Calculated properties

Q: What does DFT (LDA) give for cubic Ba3MgTe4 [Pm-3m]?
A: The V/N is 37.6 Å³ per atom.